Computed values

gas-phase ligand-exchange reaction Ti(CH3)3Cl + Al(CH3)3 → Ti(CH3)4 + Al(CH3)2Cl | PW6B95-D3(BJ)//ωB97X-D3(BJ) (remark: not checked against measurements) | enthalpy of reaction at 298 K 32.3 kJ mol⁻¹
monoclinic Ga2O3, substitutional Ag impurity at the Ga site, charge 0, spin 1, on the Ga site with 6 O at a mean 2.00 Å, about Cs symmetry | PBEsol on HSE06 geometries | total net spin on silver atoms 0.77 electrons | total net spin on gallium atoms 0.02 electrons | total net spin on oxygen atoms 1.20 electrons
single Bi adatom on the Al(111) surface | r²SCAN+rVV10 | d(ad–Al), shortest, most stable site 2.78 Å | height above the topmost atom of the clean surface at the most stable adsorption site 2.24 Å | magnitude of the adatom's Hirshfeld magnetic moment (spin only) at the lowest-energy site 0.00 μB | relative energy of the hcp site with respect to the fcc site 0.118 eV
a-HfO2 with each replaced O exchanged for 2 Cl, 0.8 per nm², starting from the bare surface, recoil ejection of HfCl from the surface, outward kick normal to the surface on all of HfCl including shared ligands, 5 Hf-O and 1 Cl-Hf bonds to the surface, Hf 1.50 Å below the highest atom, A = 1.19 nm², T = 0 K | PBEsol on r²SCAN geometries (remark: not checked against measurements; a learned potential made the glass) | frozen-geometry removal energy E_rem of neutral HfCl 20.64 eV
the reaction SiH2Br2* → SiHBr2* + H* on Sc/Si-terminated ScSi(010) (axes c < a < b) | RPBE//rev-vdW-DF2 (remark: an adsorbate has partly split; it probably has a faster way to split; further bonds break past the saddle) | activation energy from the adsorbed reactant 0.65 eV
SiCl4 adsorbate on tetragonal MoSi2(112) (Si termination) precovered with CO at 8.1 nm⁻², surface cell area 1.24 nm² | rev-vdW-DF2 (remark: the surface itself rearranges; the layer rearranges into a lower form than its reference; an adsorbed state may be short-lived; the layer has a lower arrangement that the search missed; may include a further rebuilding of the surface) | net atoms-in-molecules (AIM) charge of the adsorbate 0.02 e | ΔWF on adsorption -0.09 eV | wavenumber of the stiffest harmonic adsorbate mode 588 cm⁻¹
amorphous In-Ga-Zn oxide (In:Ga:Zn = 3:1:1), O atom (bonded to 3 In and 1 Zn; 2.74 Å from the defect) at an O vacancy (charge 0; the missing O was bonded to 2 In and 1 Ga; nearest metals In at 1.6 Å, Ga at 1.7 Å, In at 2.2 Å, In at 3.1 Å and Zn at 3.5 Å) | HSE06 on r²SCAN geometries (remark: such values missed their lab check; a learned potential made the glass) | NQCC C_Q for ¹⁷O 4.04 MHz
IrO2 [P42/mnm], Hf on Ir's site, rich limits set by the pure elements or spontaneous vacancies, ignoring other compounds | RPBE on r²SCAN geometries (remark: not checked against measurements) | solution energy of Hf under Ir-rich conditions, relative to bulk Hf -7.06 eV | solution energy of Hf under O-rich conditions, relative to bulk Hf -8.88 eV